Calculated properties

Crystal  Symmetry  experimental value  Method  Formation energy [eV/atom]
FeSi2  Cmce  formation enthalpy -81.9 kJ/mol  r2SCAN meta-GGA  -0.28